S substituting for P (next to 3 Nb and 3 Ti) in TiNb3C2P2 [P3m1] (1 in 8) was studied in rev-vdW-DF2, where its D(E) averaged from about 0.4 eV below to about 0.4 eV above EF equals 0.313 states/eV per atom.

Within PET-MAD-S 1.6 (machine-learned potential), neutral Va_Te in a sheet of Se1 Te1 Zr1 (48-atom supercell, referenced to the pure elements) is found to have a ΔEf of 1.51 eV.

Within v2-sregTM, neutral Va_Hf in Bi2 Hf3 Ni1 Zr3 [P31m] (27-atom simulation cell) is found to have a D(E) averaged from about 0.4 eV below to about 0.4 eV above EF of 0.808 states/eV per atom.

Within r2SCAN, Cd2 Eu1 Sb2(0001) [P-3m1] (14.9 Å slab) is found to have a spin polarization near the Fermi level of 96.75 % and a maximum site-projected spin moment of 6.578 Bohr magnetons.

In substituting for Cd in chalcopyrite CdSnAs2 [I-42d] (12.5% In) was studied in PBEsol, where its lattice parameter along the a axis equals 6.175 Å, its cell parameter along the c axis equals 11.86 Å, its average distance from the dopant site to its 4 nearest neighbors equals 2.669 Å and its relative change in volume per atom equals 1.135 %.

Ge substituting for Bi (site 2 of 2) in BiTaO4 [P-1] (1 in 4) was studied in LDA (remark: doubtful: it includes the strain energy of another functional's geometry), where its ΔE_sub equals 1.72 eV.

Ga2 Te5 [C2/m] was studied in PBEsol+D3(BJ) (remark: doubtful), where its hole eff. mass (directional harmonic avg.) equals 0.491 m_e.

Sr substituting for Pb (site 3 of 3) in Pb3HfZr2O9 [P3m1] (1 in 9) was studied in PBEsol, where its ΔE_sub equals -4.03 eV.

Y_Hf (6-fold site) in Hf3 Si2 [P4/mbm] (1 in every 18 substituted) was studied in LAK, where its D(E) averaged from about 0.4 eV below to about 0.4 eV above EF equals 0.594 states/eV per atom.

Mg1 Sc3 Zn1 [Cmcm] was studied in r2SCAN, where its lattice parameter along the a axis equals 4.739 Å, its b equals 19.20 Å, its cell parameter along the c axis equals 4.732 Å, its mass density equals 3.465 g/cm3, its mean nearest-neighbour distance equals 2.963 Å and its minimum interatomic distance equals 2.931 Å.

Within rev-vdW-DF2, Ba_La in In2 La1 Sn1 [P4/mmm] (1 in every 8 substituted) is found to have a D(E) averaged from about 0.4 eV below to about 0.4 eV above EF of 0.537 states/eV per atom.

Within PBEsol, Hf1 Ir1 Si2 Y2 [P-4m2] is found to have an average volume per atom of 19.7 Å³/atom.